Simulation summary

Within r²SCAN, a (010)-oriented Co2Fe3Mn surface (Cmmm, No. 65) (11.9 Å film) is found to have an E_vac − E_F of 4.8 eV.